Computed values

- Ga2Al4P5As in Cm, Pb substituting for Al (site 3 of 4), 1 in 12: DFT (PBEsol) substitution energy E_sub 2.4 eV
- Mg3Zr4, (101) slab, about 9 Å thick ({771} on the underlying cubic axes), with In for the outermost Mg: DFT (PBEsol) nearest-neighbor distance averaged over all atoms 2.954 Å, thickness excluding van der Waals radii 8.073 Å, nearest-neighbour distance from a substitution site to the rest of the slab 2.999 Å
- (001)-oriented Zr3NbBi surface in C2/m, 11.0 Å film: r2SCAN meta-GGA calculated bandgap energy 0.0 eV
- Rb2ThPbS4 in P2/m, strontium-on-lead substitution (SrPb), 1 in 4: r2SCAN meta-GGA substitution energy E_sub -3.5 eV
- SrCuAs in P63/mmc, Zn substituting for Cu, 1 in 8: HSE06 hybrid DFT (remark: doubtful: it includes the strain energy of another functional's geometry) substitution energy E_sub 0.8 eV
- zinc molybdate in C2/c, atomically thin sheet, 1 layer: HSE06 hybrid DFT VBM depth below vacuum 8.8 eV
- Ag4Au4Sn in Imm2: PBEsol+D3(BJ) calculated bandgap energy 0.0 eV
- InAl2As3 in Cc, boron-on-aluminum substitution (BAl) (site 1 of 2), 1 in 12: HSE06 hybrid DFT substitution energy E_sub 2.3 eV